Simulation summary

* aqueous half-reaction [SnCl2(OH)2(H2O)2] + 2 e⁻ ⇌ [SnCl2(OH)2]²⁻ + 2 H2O: r2SCAN-D4/SMD//B3LYP-D4 with no outer waters and a literature proton hydration energy (remark: the same calculation in ωB97M-V/SMD missed its lab check; the method's mean absolute error on like measurements is 0.26 V) standard reduction potential vs SHE -0.22 V
* aqueous half-reaction [Sn(OH)2(H2O)4]²⁺ + 2 e⁻ ⇌ [Sn(OH)2(H2O)] + 3 H2O: ωB97M-V/C-PCM//B3LYP-D4 with no outer waters and a literature proton hydration energy (remark: the same calculation in ωB97M-V/SMD missed its lab check) standard reduction potential vs SHE 0.76 V